DFT results

the IrBi2 (001) surface (No. 12) (11.4 Å film) was studied in HSE06 hybrid DFT, where its calculated band gap equals 0.00 eV. In experiments on bulk IrBi2 (monoclinic, P21/c), the band gap is 0 eV (a metal, no gap).
Within rVV10, a sheet of ReSeTe (P-1) (2 layers) is found to have a cleavage energy of 0.44 J/m².
Within HSE06 hybrid DFT, the (10-10) surface of SiSn (P-3m1) (3.7 Å film, hydrogen-capped) is found to have an electron affinity of 3.01 eV.
Cu4Zn3 (R-3) was studied in DFT (PBEsol), where its density of states within about 0.4 eV of the Fermi level equals 0.276 states/eV per atom.
The neutral copper vacancy (V_Cu) (site 1 of 3) in Rh3Cu5 (No. 166) (32-atom cell) was studied in r2SCAN meta-GGA, where its density of states within about 0.4 eV of the Fermi level equals 0.947 states/eV per atom.
Silver incorporated on the palladium sublattice (Ag_Pd) (11-fold site) in BaPd4B (No. 62) (1 in 16) was studied in r2SCAN meta-GGA, where its substitution energy equals 0.62 eV.
Within r2SCAN meta-GGA, manganese incorporated on the copper sublattice (Mn_Cu) in θ-Al2Cu (No. 140) (6.25% Mn) is found to have a density of states within about 0.4 eV of the Fermi level of 0.346 states/eV per atom, a spin polarisation near the Fermi level of 0.00 %, a net spin moment of the cell of 3.373 μB and a largest spin moment on one atom of 2.938 μB.
the Al2BAs3 (010) surface (No. 44) (22.8 Å film) was studied in HSE12, where its ionization potential equals 5.21 eV.
LaRhGe (No. 12) was studied in r2SCAN+SOC (remark: doubtful: it includes the strain energy of another functional's geometry), where its energy of formation equals -0.93 eV per atom.
Within vdW-DF2, the MnPdS2 (11-20) surface (No. 166) (4.7 Å film) is found to have a net moment of 0.84 μB per atom.
Within r2SCAN+SOC, sulfur incorporated on the carbon sublattice (S_C) in La2Ru2CGe2 (No. 12) (1 in 4) is found to have a density of states within about 0.4 eV of the Fermi level of 0.505 states/eV per atom.
Manganese incorporated on the titanium sublattice (Mn_Ti) in TiIrSi (No. 157) (1 in 9) was studied in DFT (PBEsol), where its density of states within about 0.4 eV of the Fermi level equals 0.664 states/eV per atom, its spin polarisation near the Fermi level equals -4.87 %, its net spin moment of the cell equals 2.59 μB and its largest spin moment on one atom equals 3.056 μB.
K2Ni3Se4 (No. 70) was studied in HSE06 hybrid DFT, where its calculated band gap equals 1.69 eV.
Barium incorporated on the potassium sublattice (Ba_K) (12-fold site) in K3CrO8 (No. 121) (1 in 6) was studied in v2-sregTM, where its net spin moment of the cell equals 3 μB and its largest spin moment on one atom equals 1.558 μB.
Within HISS, a neutral chlorine antisite on the tellurium site (Cl_Te) in a sheet of RhTeCl (36-atom cell) (remark: doubtful) is found to have an ionization potential of 5.56 eV.
Within HSE06 hybrid DFT, cadmium incorporated on the indium sublattice (Cd_In) (next to 3 Ag and 9 In) in Ag3In4Sn (No. 156) (1 in 16) (remark: doubtful: it includes the strain energy of another functional's geometry) is found to have a substitution energy of -0.06 eV.
Within HSEsol, V2Ir3Zn (No. 123) is found to have a density of states within about 0.2 eV of the Fermi level of 0.678 states/eV per atom.
thoreaulite (Ta2SnO6) was studied in HSE06 hybrid DFT, where its energy of formation equals -2.58 eV per atom.
Within DFT (PBEsol), Ag2CO3 (No. 11) is found to have a bulk modulus of 66 GPa.
Within vdW-DF-cx, Rb4K8Tl4SeCl15 (No. 8) is found to have a calculated widest gap near the Fermi level of 3.265 eV and a calculated gap between filled and empty levels of 0.057 eV.
Within r2SCAN meta-GGA, a neutral Li vacancy in LiBaBi (P4/nmm) (24-atom cell) is found to have a mean outward shift of the defect site's first shell of neighbours of 0.047 Å and a largest shift of a host atom of 0.182 Å.
Sulfur incorporated on the tellurium sublattice (S_Te) (3-fold site) in AgInZrTe3 (No. 2) (1 in 18) was studied in HSE06 hybrid DFT, where its calculated gap between filled and empty levels equals 0.138 eV.
Within PET-OMAD-S (machine-learned potential), a neutral molybdenum antisite on the zirconium site (Mo_Zr) (site 2 of 2) in Zr3TiMo2N6 (No. 2) (36-atom cell, from the pure elements) is found to have a defect formation energy of 2.21 eV.
Hf2Fe2Ir4Co3NiGa4 (Fmm2) was studied in MACE-MPA-0 (machine-learned potential), where its volume equals 14.0 Å³ per atom.
Within DFT-LDA, the Ga5N2P2As (100) surface (No. 44) (5.5 Å film) (remark: doubtful: it includes the strain energy of another functional's geometry) is found to have a surface energy of 1.12 J/m².
BaSr3Sb2O (No. 107) was studied in DFT-LDA, where its mean electron mass equals 0.15 electron masses.
Within HSE06 hybrid DFT, the neutral fluorine vacancy (V_F) (next to 2 Li and 2 Mn) in Li2MnF5 (No. 15) (32-atom cell, from the pure elements) (remark: doubtful: it includes the strain energy of another functional's geometry) is found to have a defect formation energy of 4.24 eV.
A neutral Zn-on-Ga antisite in ZnGaAlSe3Te (P1) (35-atom cell, from the pure elements) was studied in r2SCAN meta-GGA, where its defect formation energy equals 0.90 eV.
Within DFT-LDA, a neutral O vacancy in CaCu6O8 (Fm-3m) (30-atom cell, from the pure elements) (remark: doubtful: it includes the strain energy of another functional's geometry) is found to have a defect formation energy of 2.61 eV.
Within HSE06 hybrid DFT, a neutral indium antisite on the selenium site (In_Se) (site 2 of 3) in a sheet of In8Te2Se3S3 (32-atom cell) is found to have a calculated gap between filled and empty levels of 0.000 eV.
Within DFT (PBEsol), the CaNiSi2 (11-20) surface (No. 194) (5.8 Å film) (remark: doubtful) is found to have a density of states within about 0.2 eV of the Fermi level of 0.613 states/eV per atom.
Mg11MnB4N12 (I4/mmm) (middle pair) was studied in HSE06 hybrid DFT, where its calculated widest gap near the Fermi level equals 1.374 eV, its calculated gap between filled and empty levels equals 1.374 eV, its net spin moment of the cell equals 10 μB, its largest spin moment on one atom equals 4.104 μB and its interaction energy of the pair (negative for attraction) equals 0.092 eV.